Calculated properties

At the rVV10 level, CS2 (space group Cmce) shows a calculated Eg (direct) of 2.659 eV.

At the DFT (PBEsol) level, Co2Cu4Al (space group C2/m, No. 12) ((001) in-plane biaxial strain of -3%, no out-of-plane cell relaxation) shows a mean nearest-neighbour (NN) spacing of 2.383 angstrom, a d_min(Co–first shell) of 2.328 angstrom and a d_max from Co to its first coordination shell of 2.682 angstrom.

According to r2SCAN meta-GGA, Cu2SnZnO4 (space group P2/m) (at 16 GPa) has a density of 6.889 g/cm3, a mean nearest-neighbour (NN) spacing of 1.862 angstrom and a mean distance between the copper site and the 6 closest atoms of 2.603 angstrom.

According to r2SCAN meta-GGA, Mn3Fe3PtPd (space group P4mm) (on the lattice of Mn3Fe3PtNi) has a mean nearest-neighbour (NN) spacing of 2.606 angstrom and a mean distance between the palladium site and the 12 closest atoms of 2.685 angstrom.

At the rev-vdW-DF2 level, AgSO3 (space group C2/m, No. 12) shows a mean atomic volume of 15.8 Å3/atom.

According to PET-OMat-S (machine-learned potential), Ti3NbCo2 (space group P4/mmm, No. 123) has a mean atomic volume of 14.7 Å3/atom.

According to DFT (PBEsol), Cr5Ir (space group P4/mmm, No. 123) (at 4 GPa) has a mean atomic volume of 11.5 Å3/atom.

At the LAK level, Ga3Al2N4P (space group R3m, No. 160) shows a DOS near EF (about ±0.2 eV) of 0.042 states/eV per atom.

At the HISS level, Sr2AsBr (space group R-3m) (remark: without LO-TO splitting) shows a highest optical phonon frequency at Γ of 162 cm-1.

According to r2SCAN meta-GGA, Sc3GeN (space group Pm-3m, No. 221) (at 12 GPa) has a mean atomic volume of 15.1 Å3/atom.

At the DFT (PBEsol) level, HfNbGaC (space group Pm, No. 6) shows a DOS near EF (about ±0.2 eV) of 0.393 states/eV per atom.

According to PET-MAD-S 1.6 (machine-learned potential), InGa4N2As3 (space group R3m, No. 160) (uniaxial strain ∥ [11-20]: +2.4%) has a mean atomic volume of 19.1 Å3/atom.